Simulation summary

amorphous-phase HfO2, one Kr atom, migration bottleneck of one amorphous cell, 6 Hf and 6 O in the ring, nearest atom of the unperturbed glass 0.51 Å from the centre, shortest contact Kr···Hf = 2.55 Å, at the saddle point / r²SCAN+rVV10 (remark: a learned potential made the glass; bonds of the glass change; one of the path's saddles is unconfirmed, so the barrier may be too low; a lower path may be missing) / Bader topological charge of Kr 0.02 e / displacement of the most displaced atom of the amorphous host 2.16 angstrom / E_strain (glass) 4.14 eV
organosilicate glass (SiCOH) with CH3/Si = 2/3 (Si27C18O45H54 model), one Kr atom, at the saddle point of the hop through one cell's limiting aperture, centered 1.68 Å from the closest atom of the undeformed glass, nearest contact Kr–H 2.74 Å / r²SCAN+rVV10 (remark: the glass is a bond-switching model) / Bader topological charge of Kr 0.01 e / displacement of the most displaced atom of the amorphous host 1.46 angstrom / E_strain (glass) 0.43 eV